First-principles data

4H-SiC [P63mc], P on C's site next to Sc on Si's site, 4H polytype, charge 0, on the C site with 4 Si at 1.89 Å and the Si site with 4 C at 1.88 to 1.89 Å, atom: Sc with 4 C at 2.08 to 2.38 Å, 1 P at 2.43 Å and 3 Si at 2.68 Å, part of the defect; r2SCAN ΔSCF (remark: such values missed their lab check, which had only other elements); Sc 2p XPS chemical shift vs. Sc on the Si site (q = -1): 0.00 eV; initial-state component of the Sc 2p XPS chemical shift, referenced to scandium substituting for silicon in the -1 charge state: 0.03 eV; Sc 2p XPS shift due to final-state effects (referenced to scandium substituting for silicon in the -1 charge state): -0.03 eV
cubic scandium oxide [Ia$\bar{3}$], oxygen–scandium divacancy (VO–VSc), charge -3, on the Sc site with 6 O at 2.12 Å, atom: Sc with 5 O at 2.06 to 2.22 Å, 2.1 Å from the defect; PBEsol ΔSCF on r2SCAN geometries (remark: such values missed their lab check, which had only other elements); scandium 2p core-electron binding energy minus its value at the same site in the defect-free lattice: -2.12 eV; Sc 2p XPS chemical shift vs. the mean of all scandium sites in the defect-free crystal: -2.14 eV
wurtzite AlN [P63mc], Mg on Al's site next to Sc on Al's site, charge -1, atom: Sc with 4 N at 2.00 to 2.09 Å, part of the defect; HSE06 ΔSCF on r2SCAN geometries (remark: such values missed their lab check, which had only other elements); Sc 2p XPS chemical shift vs. Sc on the Al site (q = 0): -0.67 eV
alpha-gallium nitride, Sc–Li complex ($\mathrm{Sc_{Ga}}$–$\mathrm{Li_{i}}$), charge +1, atom: Sc with 4 N at 2.05 to 2.08 Å, part of the defect; r2SCAN ΔSCF (remark: such values missed their lab check, which had only other elements); Sc 2p XPS chemical shift vs. Sc on the Ga site (q = 0): 0.44 eV; initial-state component of the Sc 2p XPS chemical shift, referenced to scandium substituting for gallium in the 0 charge state: 0.44 eV; Sc 2p XPS shift due to final-state effects (referenced to scandium substituting for gallium in the 0 charge state): 0.00 eV
HfZrO4 [Pc], Sc on Hf's site next to Ti on Hf's site, polar orthorhombic phase, Hf and Zr in alternate (001) planes, charge -1, atom: Sc with 7 O at 2.05 to 2.34 Å, part of the defect; r2SCAN ΔSCF (remark: such values missed their lab check, which had only other elements); Sc 2p XPS chemical shift vs. Sc on the Hf site (q = -1): 0.08 eV; initial-state component of the Sc 2p XPS chemical shift, referenced to scandium substituting for hafnium in the -1 charge state: 0.10 eV; Sc 2p XPS shift due to final-state effects (referenced to scandium substituting for hafnium in the -1 charge state): -0.02 eV
monoclinic zirconia, Sc–Si complex (ScZr–SiZr), charge -1, atom: Sc with 7 O at 2.06 to 2.33 Å, part of the defect; PBEsol ΔSCF on r2SCAN geometries (remark: such values missed their lab check, which had only other elements); Sc 2p XPS chemical shift vs. Sc on the Zr site (q = -1): -0.02 eV